{"formula": "Cd2SPo", "sg": "I-42d", "case": "Bi substituting for Po, 1 in 8", "xc": "r²SCAN", "substitutional energy [eV]": 1.6}
{"formula": "HfTi2NbN4", "sg": "P4mm", "case": "Fe substituting for Ti (site 1 of 2), 1 in 8", "xc": "PET-OMat-S (machine-learned potential)", "substitutional energy [eV]": 3.5}
{"formula": "W2Mo4C5Si", "sg": "P3m1, #156", "case": "Sb_Si defect, 1 of 4 replaced", "xc": "r²SCAN", "substitutional energy [eV]": 2.5}
{"formula": "PtTe", "sg": "R-3m, #166", "case": "Cr_Pt defect, 1 of 14 replaced", "xc": "HSE06", "remark": "doubtful: it includes the strain energy of another functional's geometry", "substitutional energy [eV]": 0.9}
{"formula": "La3SbO3", "sg": "P-1", "case": "Ge substituting for Sb, 1 in 4", "xc": "HSE06", "remark": "doubtful: it includes the strain energy of another functional's geometry", "substitutional energy [eV]": 1.7}
{"formula": "LiNbO3", "sg": "Pm, #6", "case": "Hf_Nb defect, 1 of 6 replaced", "xc": "PET-OMat-S (machine-learned potential)", "substitutional energy [eV]": -0.5}
{"formula": "B2 CoAl", "sg": "Pm-3m, #221", "case": "Pb_Al defect, 1 of 16 replaced", "xc": "BEEF-vdW", "substitutional energy [eV]": 4.0}
{"formula": "Co2FeSi", "sg": "Fm-3m", "case": "Pb substituting for Si, 1 in 8", "xc": "optB88-vdW", "remark": "doubtful: it includes the strain energy of another functional's geometry", "substitutional energy [eV]": 3.2}
{"formula": "Y2CoNi3As4", "sg": "C222, #21", "case": "Cu_Ni defect (5-fold site), 1 of 9 replaced", "xc": "HSE06", "substitutional energy [eV]": 0.9}
{"formula": "Ta10Ge5Si", "sg": "F222", "case": "W substituting for Ta (4-fold site), 1 in 20", "xc": "r²SCAN", "substitutional energy [eV]": 1.0}
{"formula": "TiB", "sg": "Pnma, #62", "case": "Br_B defect, 1 of 16 replaced", "xc": "r²SCAN-L", "remark": "doubtful: it includes the strain energy of another functional's geometry", "substitutional energy [eV]": 3.9}
{"formula": "MnWO4", "sg": "P-1, #2", "case": "Cr_Mn defect, 1 of 6 replaced", "xc": "optB88-vdW", "remark": "doubtful: it includes the strain energy of another functional's geometry", "substitutional energy [eV]": -0.8}
{"formula": "monoclinic InNbO4", "case": "Fe_In defect, 1 of 4 replaced", "xc": "HSE06", "substitutional energy [eV]": 0.1}
{"formula": "NiB4", "sg": "R-3m", "case": "Ga substituting for B (7-fold site), 1 in 52", "xc": "r²SCAN", "substitutional energy [eV]": 1.4}
{"formula": "Bi2O2Te", "sg": "I4/mmm, #139", "case": "Ge_Te defect, 1 of 5 replaced", "xc": "PBEsol", "substitutional energy [eV]": 2.3}
{"formula": "Ca5Ag2Al", "sg": "Fmmm, #69", "case": "Ge_Al defect, 1 of 4 replaced", "xc": "vdW-DF-cx", "remark": "doubtful: it includes the strain energy of another functional's geometry", "substitutional energy [eV]": -1.1}